| Formula | Space group | Theory | Enthalpy of formation [eV per atom] | experiment |
|---|---|---|---|---|
| triclinic C15H11CrNO3 | No. 2 | r²SCAN+rVV10 | -0.17 | - |
| monoclinic NiCu3Zn2 | No. 12 | r2SCAN meta-GGA | -0.10 | - |
| cubic Cs4KPu3Cl12 | No. 229 | r²SCAN+rVV10 | -2.37 | - |
| monoclinic GeO2 | P21/c | r2SCAN meta-GGA | -1.79 | GeO2 (hexagonal, α-quartz type, P3121): formation enthalpy = -132.3 kcal/mol (298 K) |
| Tb2CuGe4O12 | P-1 | r²SCAN+U | -2.38 | - |
| tetragonal Rb2AuI5 | No. 107 | r²SCAN+rVV10 | -0.89 | - |
| rhombohedral Nd2Zn17 | No. 166 | r2SCAN meta-GGA | -0.30 | - |
| orthorhombic Ta6MoFe5 | No. 65 | r2SCAN meta-GGA | -0.05 | - |
| tetragonal TiFe2Al5 | No. 139 | r2SCAN meta-GGA | -0.32 | - |
| orthorhombic PdPtSi | No. 62 | r2SCAN meta-GGA | -0.75 | - |
| trigonal YScAu2Si2 | No. 156 | r2SCAN meta-GGA | -0.85 | - |
| monoclinic C19H14Cl2O3 | No. 4 | r²SCAN+rVV10 | -0.16 | - |
| monoclinic KScSiSe4 | No. 11 | r²SCAN+rVV10 | -1.28 | - |
| monoclinic KAgHfS3 | No. 11 | r2SCAN meta-GGA | -1.37 | - |
| ZnNiFe4O8 | R3m | r²SCAN+U | -1.64 | - |
| monoclinic Ag2CuFeF7 | No. 15 | r²SCAN+U | -1.90 | - |
| monoclinic In3GaSn | No. 11 | r2SCAN meta-GGA | 0.07 | - |
| tetragonal CoFeAlO4 | No. 91 | r²SCAN+U | -2.21 | - |
| monoclinic SrMgPaN3 | No. 11 | r2SCAN meta-GGA | -1.39 | - |
| rhombohedral Ba2Pt3RhO12 | No. 166 | r2SCAN meta-GGA | -1.18 | - |
| cubic Ca2ZnAl | No. 225 | r2SCAN meta-GGA | -0.22 | - |
| rhombohedral La8CoIr3 | No. 166 | r²SCAN+rVV10 | -0.45 | - |
| monoclinic Ti3InN | No. 12 | r2SCAN meta-GGA | -0.95 | - |
| tetragonal RbCeSe4 | No. 125 | r²SCAN+rVV10 | -1.37 | - |